Crystal & Case & Method & Remark & Result \\
\hline
CH$_2$C(O)CHC(C)O_ads on molybdenum (111) & - & optB88-vdW//rev-vdW-DF2 & the same calculation in rev-vdW-DF2 missed its lab check & E$_{form}$ (ref. CH$_4$(g), H$_2$O(g), H$_2$(g)) 3.06 eV \\
the aqueous cleavage of the Si-C bond of Si(CH2SiH3)(OH)2-CH2SiH3 (a cluster model of SiC or SiCO) by water & 3 further explicit waters, in pure water, direct path with no adduct & ωB97M-V/SMD//B3LYP-D4 & this method missed its lab check & maximum Gibbs energy rise from the reactants or any minimum to a later transition state at 25 °C 189.2 kJ mol⁻¹; log10 k (Eyring, per bond, k in s⁻¹, 25 °C, pure water) -20.3 \\
monoclinic O$_2$Zr & Ta$_{Zr}$ defect & HSE06 hybrid DFT & a lower state may be missing; this method missed its lab check on levels & zero-phonon energy for hole capture at a centre of charge 0 4.63 eV; lattice relaxation energy for hole capture by the 0 charge state 0.85 eV; average vibrational quantum for hole capture by a center of charge 0 81 meV; lower bound on the Huang–Rhys factor S for hole capture in charge state 0 10.5; classical barrier for nonradiative hole capture in charge state 0 4.19 eV; vertical emission energy for radiative hole capture by the 0 state 3.78 eV \\
a-InGaZnO$_4$ & O atom (bonded to 2 In and 1 Ga at 1.97 to 2.08 Å), defect-free, quenched sample 2 & LAK on r2SCAN geometries & such values missed their lab check; a learned potential made the glass & C_Q(¹⁷O) 3.24 MHz \\
gas-phase conversion of SiH$_2$Cl$_2$ to SiHCl$_3$ via protonolysis by HCl with release of H$_2$ & - & ωB97X-D3(BJ) & - & new Si–Cl bond length in the first product 2.03 Å; Si-Cl Mayer BO (bond formed, product 1) 1.22; q$_{Hirshfeld}$(Si) in product 1 0.35 e; bond length d_H-H (new bond in product 2) 0.76 Å; second-product Mayer bond order for the new H-H bond 1.00 \\
interstitial H near the interface of amorphous ZrO2 on amorphous Al2O3 & 2.8 Å into the amorphous ZrO2 from interface 1, bonded to 1 O at charge +1, bonded to 2 Zr at charge -1 & HSE06 hybrid DFT & one site in one model & net spin moment, q = -1 0.00 μ_B; distance from the H atom to its nearest bonded neighbor, Zr, in the -1 charge state 1.969 Å; Q(H) from IAO analysis, charge state -1 -0.25 e \\
the aqueous cleavage of the Si-N bond of Si(NHSiH3)2(OH)-NHSiH3 (a cluster model of silicon nitride) by water (helped by HF) & 3 further explicit waters, etchant at 1 mol/L, associative path & B3LYP-D4/C-PCM & this method missed its lab check; ωB97M-V's Si-N barriers are far below those from measured etch rates & rise in G at 25 °C evaluated between the same two points as the ωB97M-V barrier 61.9 kJ mol⁻¹ \\
methyl-functionalized amorphous SiO$_2$ (model of SiOCH) with 2.8 Si-CH$_3$/nm² and 1.4 OH/nm² & reaction WF6 → WF5* + F* (opening one of the surface's Si-O bonds), 1.45 nm² cell & optB88-vdW//r2SCAN+rVV10 & r2SCAN+rVV10 missed its lab check on barriers; one patch of a glass that a learned potential made; the slab may have a lower form & activation barrier from the adsorbed state 1.12 eV; apparent barrier (transition state vs. separated reactants) 0.51 eV \\
amorphous HfO$_2$ with 6.7 OH/nm² & reaction O-[C3H9Si]* + Hf(MeCp)2Me2 → O-Hf(MeCp)2Me* + [C3H9Si]Me (Hf(MeCp)2Me2 = dimethylbis(methylcyclopentadienyl)hafnium) at a full inhibitor layer of (dimethylamino)trimethylsilane (bound by SiMe3(NMe2) + H* → SiC3H9* + C2H7N; 2.5 per nm²), 1.19 nm² cell, gas at 10 Pa & transition-state theory on rev-vdW-DF2//r2SCAN+rVV10 & not checked against measurements; from a constrained structure, not a true saddle; one patch of a glass that a learned potential made; with estimated vibrations & log10(k/s⁻¹) from the adsorbed state at 250 °C -25.1 \\
a-Ga$_2$O$_3$ & O atom (bonded to 3 Ga; 2.74 Å from the defect) at interstitial H (charge +1; as a hydroxyl; nearest metals Ga at 2.4 Å, Ga at 2.5 Å, Ga at 3.0 Å, Ga at 3.3 Å and Ga at 3.4 Å) & LAK on r2SCAN geometries & such values missed their lab check; a learned potential made the glass & C_Q(¹⁷O) 3.77 MHz \\
atomic S adsorbed on bare cubic TaN(100), distorted & coverage 0.65 per nm² & RPBE & the same calculation in r2SCAN+rVV10 missed its lab check; the thin slab distorts; the surface is metastable, as it has a lower form & adsorption energy, negative when adsorption is favourable -4.56 eV \\
amorphous In-Ga-Zn oxide (In:Ga:Zn = 2:2:1) & Ga atom (bonded to 4 O; 3.99 Å from the defect) at interstitial H (charge -1; as H on metal; nearest metals In at 1.8 Å, Ga at 2.7 Å, In at 2.9 Å, Ga at 3.3 Å and Ga at 3.7 Å) & LAK on r2SCAN geometries & such values missed their lab check; a learned potential made the glass; usually not the lowest form at this charge; includes a lasting rearrangement of the glass & ⁷¹Ga quadrupolar coupling constant C_Q 16.0 MHz \\
reaction N(CH3)2* + HI* → HN(CH3)2* + I* on W(110) & - & optB88-vdW//rev-vdW-DF2 & the same calculation in rev-vdW-DF2 missed its lab check & activation energy relative to the separately adsorbed reactants 0.40 eV \\
gas-phase dissociative ionization e⁻ + Ir(MeCp)2 → Ir(MeCp) + MeCp⁺ + 2 e⁻ & - & r2SCAN-D4//ωB97X-D3(BJ) & not checked against measurements; a ground state's spin is unsure & thermodynamic threshold energy at 0 K 12.29 eV \\
sphalerite-type Al$_{0.83}$Sc$_{0.17}$N with Lu occupying 4.17% of the cation sublattice & stress-free, one quasi-random Al38Sc8Lu2N48 cell & r2SCAN+rVV10 & not checked against measurements & relative energy (wurtzite phase = 0) 82.7 meV per formula unit \\
the gas-phase reaction MoCl5 + cyclo[OSiH2OSiH2OSiH2OSiH2] → Mo(OSiH2OSiH2OSiH2OSiH2Cl)Cl4 & second reactant: a molecular model of a siloxane ring of four Si; surface modeled: silica & transition-state theory with Eckart tunneling on PW6B95-D3(BJ)//ωB97X-D3(BJ) & not checked against measurements & log10 rate constant (cm3 molecule-1 s-1, 100 °C, high-P limit) -21.8; log10 rate constant (cm3 molecule-1 s-1, 200 °C, high-P limit) -20.7; log10 rate constant (cm3 molecule-1 s-1, 300 °C, high-P limit) -19.9; log10 rate constant (cm3 molecule-1 s-1, 400 °C, high-P limit) -19.3 \\